tetragonal PtTiCaSrO6 (space group I-4) / MACE-MPA-0 (machine-learned potential) (remark: doubtful: the cell and its end members may not have kept one structure) / Sr2TiPtO6–Ca2TiPtO6 mixing energy (I4/m endmembers as reference): 3.829 meV/atom